First-principles data

compound	symmetry	system	functional	remark	result	experiment
Pb$_{4}$CdTeSe$_{4}$	I4/m	-	r2SCAN+SOC	doubtful: it includes the strain energy of another functional's geometry	heat of formation -0.53 eV/atom	-
La$_{2}$PbTiO$_{6}$	R$\bar{3}$	-	MACE-MPA-0 (machine-learned potential)	-	B$_{0}$ 97 GPa	-
FePt$_{4}$	I4/m	-	MACE-MPA-0 (machine-learned potential)	without LO-TO splitting	top zone-centre optical mode 171 cm^-1	-
Ti$_{4}$Cu$_{3}$Hg	I4/mmm	-	r2SCAN	-	heat of formation 0.00 eV/atom	-
Rb$_{2}$MgH$_{4}$	I4/mmm	-	r2SCAN	-	static ε$_{r}$ 7.4	-
SnSi$_{3}$	Pmma	under uniaxial strain of -3% in the [001] direction, other dimensions fixed	rSCAN	-	calculated E$_{gap}$ 0.00 eV	-
GaSb$_{3}$N$_{3}$As	P3m1	-	BEEF-vdW	-	min. optical phonon freq. at Γ (imag. as negative) 10.82 cm^-1	-
ZnCd$_{4}$S$_{2}$Se$_{3}$	R3m	(0001) biaxial strain, ε = -1%	PET-OMAD-S (machine-learned potential)	-	min. optical phonon freq. at Γ (imag. as negative) 24.73 cm^-1	-
Pb$_{4}$STe$_{3}$	C2/m	-	r2SCAN+rVV10	-	atomic volume 32.0 Å³/atom	-
wurtzite BP	P6$_{3}$mc	under uniaxial strain of +1.6% in the [0001] direction, other dimensions fixed	vdW-DF3-opt2	-	calculated E$_{gap}$ 1.02 eV	unstrained BP (F-43m): band gap = 2.0 eV (298 K)
CrAl$_{3}$Ga	R$\bar{3}$m	-	SevenNet-0 (machine-learned potential)	doubtful: the cell and its end members may not have kept one structure	E$_{mix}$ (ref. CrGa$_{4}$ and CrAl$_{4}$, both Im$\bar{3}$m) -6.305 meV/atom	-
CdHgSeS	Cc	-	r2SCAN	-	heat of formation -0.51 eV/atom	-